We ran PBEsol on antiperovskite Co4N and found that its lowest optical phonon at the zone centre (negative if imaginary) is 107.2 cm⁻¹. When CdZnSSe (P3m1) is calculated with LDA, the lowest optical phonon at the zone centre (negative if imaginary) is 44.10 cm⁻¹. We ran PBEsol on ScGaAl2N4 (Pm) (+1.5% biaxial strain in the (010) plane) and found that its lowest optical phonon at the zone centre (negative if imaginary) is 141.8 cm⁻¹, its mean electronic relative permittivity is 5.622 and its long-wavelength refractive index (mean over directions) is 2.371. When an atomically thin sheet of HfZrSe4 is calculated with PET-MAD-S 1.6 (machine-learned potential), the lowest optical phonon at the zone centre (negative if imaginary) is 54.60 cm⁻¹.